Computed values

Calculations on gaseous Hf(C6H10NO)2(NEt2)2 (C6H10NO has SMILES CN=C(C)C=C(C)[O-]) (from the crystal with space group C2/c, 2 formula units per primitive cell, hypothetical packing copied from the Zr analogue) with rev-vdW-DF2 yield an electric dipole moment of 5.00 D, a mean Hf-O bond length of 2.064 Å and a mean Hf-N bond length of 2.210 Å. With PBE0-D3(BJ), we obtain for gaseous SiH2Cl2 an electric dipole moment of 1.18 D, an E(HOMO) of -9.12 eV, a calculated frontier orbital energy gap of 8.76 eV, a zero-point correction of 53.5 kJ mol⁻¹, a S°_298 of 287 J/(mol K) and a harmonic IR peak position of the most intense band of 864 cm⁻¹. Calculations on an isolated pair of neutral B and Sn atoms (lowest electronic state found, positive if the Sn end is positive) with scalar-relativistic r²SCAN yield an electric dipole moment at an internuclear distance of 0.125 Å of 0.94 D, an electric dipole moment at an internuclear distance of 0.15 Å of -0.24 D, an electric dipole moment at an internuclear distance of 0.2 Å of -0.73 D, an electric dipole moment at an internuclear distance of 0.25 Å of 0.67 D, an electric dipole moment at an internuclear distance of 0.3 Å of 0.50 D and an electric dipole moment at an internuclear distance of 0.35 Å of 0.11 D. Calculations on gaseous HfF4(CO) (name: carbonyltetrafluorohafnium) with ωB97M-V without VV10//ωB97X-D3(BJ) yield an electric dipole moment of 2.49 D. With PBE0-D3(BJ), we obtain for gaseous [BMe2(vinyl)]2 an electric dipole moment of 0.05 D, an E(HOMO) of -7.73 eV, a calculated frontier orbital energy gap of 6.25 eV, a zero-point correction of 629.9 kJ mol⁻¹, a S°_298 of 530 J/(mol K) and a harmonic IR peak position of the most intense band of 1332 cm⁻¹. Calculations on gaseous As(iPr)Cl2 (name: dichloro(isopropyl)arsine) with ωB97M-V without VV10//ωB97X-D3(BJ) yield an electric dipole moment of 2.88 D. With ωB97M-V without VV10//ωB97X-D3(BJ), we obtain for gaseous CoMe(CO)2 (name: dicarbonyl(methyl)cobalt) an electric dipole moment of 2.07 D. With PBE0-D3(BJ), we obtain for gaseous AlH3(OH2) an electric dipole moment of 4.48 D, an E(HOMO) of -7.59 eV, a calculated frontier orbital energy gap of 6.39 eV, a zero-point correction of 118.0 kJ mol⁻¹, a S°_298 of 282 J/(mol K) and a harmonic IR peak position of the most intense band of 781 cm⁻¹. With ωB97M-V without VV10//ωB97X-D3(BJ), we obtain for gaseous CaF (name: calcium monofluoride) an electric dipole moment of 3.17 D. Calculations on the yttrium–lanthanum neutral-atom pair in isolation (lowest electronic state found, positive if the La end is positive) with scalar-relativistic r²SCAN yield an electric dipole moment at an internuclear distance of 0.8 Å of 0.62 D, an electric dipole moment at an internuclear distance of 0.9 Å of 2.76 D, an electric dipole moment at an internuclear distance of 1 Å of 3.53 D, an electric dipole moment at an internuclear distance of 1.1 Å of 3.41 D, an electric dipole moment at an internuclear distance of 1.2 Å of 2.25 D and an electric dipole moment at an internuclear distance of 1.3 Å of 0.96 D. With scalar-relativistic r²SCAN, we obtain for an isolated pair of neutral H and Rb atoms (lowest electronic state found, positive if the Rb end is positive) an electric dipole moment at an internuclear distance of 0.6 Å of 3.35 D, an electric dipole moment at an internuclear distance of 0.7 Å of -0.49 D, an electric dipole moment at an internuclear distance of 0.8 Å of 0.45 D, an electric dipole moment at an internuclear distance of 0.9 Å of 1.12 D, an electric dipole moment at an internuclear distance of 1 Å of 0.97 D and an electric dipole moment at an internuclear distance of 1.1 Å of 0.90 D. With ωB97M-V without VV10//ωB97X-D3(BJ), we obtain for gaseous CoF(CO)3 (name: tricarbonylfluorocobalt) (remark: a ground state's spin is unsure) an electric dipole moment of 3.98 D. With ωB97X-D3(BJ), we obtain for gaseous cyclo[NHSiH2NHSiH2] (remark: a structure keeps a stray imaginary mode) an electric dipole moment of 0.00 D. With PBE0-D3(BJ), we obtain for gaseous GeCl4 an electric dipole moment of 0.00 D, an E(HOMO) of -9.67 eV, a calculated frontier orbital energy gap of 7.15 eV, a zero-point correction of 15.0 kJ mol⁻¹, a S°_298 of 348 J/(mol K) and a harmonic IR peak position of the most intense band of 456 cm⁻¹. Calculations on the phosphorus–palladium neutral-atom pair in isolation (lowest electronic state found, positive if the Pd end is positive) with scalar-relativistic r²SCAN yield an electric dipole moment at an internuclear distance of 2 Å of 2.34 D. With PBE0-D3(BJ), we obtain for gaseous SbH2(tBu) an electric dipole moment of 1.01 D, an E(HOMO) of -6.71 eV, a calculated frontier orbital energy gap of 6.21 eV, a zero-point correction of 353.2 kJ mol⁻¹, a S°_298 of 367 J/(mol K) and a harmonic IR peak position of the most intense band of 1944 cm⁻¹. With ωB97M-V without VV10//ωB97X-D3(BJ), we obtain for gaseous MgH(OH) (name: hydrido(hydroxo)magnesium) an electric dipole moment of 0.53 D. With rev-vdW-DF2, we obtain for gaseous W(C4H6)3 (C4H6 has SMILES C=CC=C) (from the crystal with space group P63/m, 2 formula units per primitive cell, hypothetical packing copied from the Mo analogue, an ordered model of a disordered crystal) an electric dipole moment of 0.03 D, a lowest harmonic frequency of 115 cm⁻¹ and a mean W-C bond length of 2.306 Å. With scalar-relativistic r²SCAN, we obtain for an isolated pair of neutral Sb and Re atoms (lowest electronic state found, positive if the Re end is positive) an electric dipole moment at an internuclear distance of 0.4 Å of 1.75 D, an electric dipole moment at an internuclear distance of 0.45 Å of 2.04 D, an electric dipole moment at an internuclear distance of 0.5 Å of 4.55 D, an electric dipole moment at an internuclear distance of 0.6 Å of -0.67 D, an electric dipole moment at an internuclear distance of 0.7 Å of -1.63 D and an electric dipole moment at an internuclear distance of 0.8 Å of -1.61 D. Calculations on gaseous OsH2 (name: osmium dihydride) with ωB97M-V without VV10//ωB97X-D3(BJ) yield an electric dipole moment of 1.92 D. Calculations on gaseous SiH3(OEt) (name: ethoxysilane) with ωB97M-V without VV10//ωB97X-D3(BJ) yield an electric dipole moment of 1.16 D. Calculations on the sodium–tungsten neutral-atom pair in isolation (lowest electronic state found, positive if the W end is positive) with scalar-relativistic r²SCAN yield an electric dipole moment at an internuclear distance of 2 Å of -3.12 D, an electric dipole moment at an internuclear distance of 2.2 Å of -3.25 D, an electric dipole moment at an internuclear distance of 2.4 Å of -3.49 D and an electric dipole moment at an internuclear distance of 2.6 Å of -3.72 D. Calculations on the oxygen–zinc neutral-atom pair in isolation (lowest electronic state found, positive if the Zn end is positive) with scalar-relativistic r²SCAN yield an electric dipole moment at an internuclear distance of 0.125 Å of -2.34 D, an electric dipole moment at an internuclear distance of 0.15 Å of -1.78 D, an electric dipole moment at an internuclear distance of 0.2 Å of -0.75 D, an electric dipole moment at an internuclear distance of 0.25 Å of 0.20 D, an electric dipole moment at an internuclear distance of 0.3 Å of 1.31 D and an electric dipole moment at an internuclear distance of 0.35 Å of 0.62 D. Calculations on the arsenic–zirconium neutral-atom pair in isolation (lowest electronic state found, positive if the Zr end is positive) with scalar-relativistic r²SCAN yield an electric dipole moment at an internuclear distance of 0.7 Å of 3.32 D, an electric dipole moment at an internuclear distance of 0.8 Å of 3.48 D, an electric dipole moment at an internuclear distance of 0.9 Å of 3.40 D, an electric dipole moment at an internuclear distance of 1 Å of 3.17 D, an electric dipole moment at an internuclear distance of 1.1 Å of 0.77 D and an electric dipole moment at an internuclear distance of 1.2 Å of 1.31 D. With ωB97M-V without VV10//ωB97X-D3(BJ), we obtain for gaseous NiS (name: nickel monosulfide) an electric dipole moment of 4.70 D. With scalar-relativistic r²SCAN, we obtain for the palladium–bismuth neutral-atom pair in isolation (lowest electronic state found, positive if the Bi end is positive) an electric dipole moment at an internuclear distance of 1.5 Å of 0.39 D, an electric dipole moment at an internuclear distance of 1.6 Å of 0.02 D, an electric dipole moment at an internuclear distance of 1.8 Å of -0.01 D, an electric dipole moment at an internuclear distance of 2 Å of -0.09 D, an electric dipole moment at an internuclear distance of 2.2 Å of -0.06 D and an electric dipole moment at an internuclear distance of 2.4 Å of -1.21 D. With scalar-relativistic r²SCAN, we obtain for the titanium–lead neutral-atom pair in isolation (lowest electronic state found, positive if the Pb end is positive) an electric dipole moment at an internuclear distance of 1.3 Å of -6.26 D, an electric dipole moment at an internuclear distance of 1.4 Å of -3.46 D, an electric dipole moment at an internuclear distance of 1.5 Å of -2.85 D, an electric dipole moment at an internuclear distance of 1.6 Å of -2.56 D, an electric dipole moment at an internuclear distance of 1.8 Å of -1.79 D and an electric dipole moment at an internuclear distance of 2 Å of -2.87 D. With PBE0-D3(BJ), we obtain for gaseous ScCl3(NH2Me) an electric dipole moment of 5.64 D, an E(HOMO) of -8.60 eV, a calculated frontier orbital energy gap of 7.09 eV, a zero-point correction of 187.2 kJ mol⁻¹, a S°_298 of 421 J/(mol K) and a harmonic IR peak position of the most intense band of 453 cm⁻¹. With scalar-relativistic r²SCAN, we obtain for an isolated pair of neutral C and I atoms (lowest electronic state found, positive if the I end is positive) an electric dipole moment at an internuclear distance of 0.2 Å of -2.09 D, an electric dipole moment at an internuclear distance of 0.25 Å of -2.37 D, an electric dipole moment at an internuclear distance of 0.3 Å of -2.79 D, an electric dipole moment at an internuclear distance of 0.35 Å of -3.72 D, an electric dipole moment at an internuclear distance of 0.4 Å of 2.68 D and an electric dipole moment at an internuclear distance of 0.45 Å of 2.60 D. Calculations on gaseous GeOBr (name: bromooxogermanium) with ωB97M-V without VV10//ωB97X-D3(BJ) yield an electric dipole moment of 2.72 D. Calculations on gaseous SiMe3(O2CH) (name: (formato)trimethylsilane) with ωB97M-V without VV10//ωB97X-D3(BJ) yield an electric dipole moment of 1.99 D. Calculations on gaseous BiOCl (name: chlorooxobismuth) with ωB97M-V without VV10//ωB97X-D3(BJ) yield an electric dipole moment of 4.85 D.